Computed values

Calculations on Zn(C<sub>2</sub>H<sub>8</sub>N<sub>2</sub>)(OH)(H<sub>2</sub>O)<sub>2</sub>⁺ (aq) (distorted trigonal bipyramidal, singlet, ligand bound by 2 amine N; ligand, in any protonation state: ethylenediamine) with B3LYP-D4/C-PCM with no outer waters yield a shortest bond length from Zn to the ligand's amine N of 2.095 Å, a longest bond length from Zn to the ligand's amine N of 2.161 Å, a length of the Zn–O(H) bond of 1.923 Å, a min. Zn–water bond length of 2.133 Å and a Zn–H2O bond length (max) of 2.314 Å.